Simulation summary

| Crystal | Functional | new Ge–I bond length in the first product [Å] | Ge-I Mayer BO (bond formed, product 1) | q_Ge (Hirshfeld, product 1) [e] | Length of the newly formed Si–Cl bond in the second product [Å] | Mayer bond order of the second product's new silicon–chlorine bond | Si Hirshfeld charge (product 2) [e] |
|---|---|---|---|---|---|---|---|
| ligand-exchange pathway from GeCl4 + SiH2I2 to GeCl3I + SiH2ClI in the gas phase | ωB97X-D3(BJ) | 2.45 | 1.11 | 0.36 | 2.04 | 1.18 | 0.30 |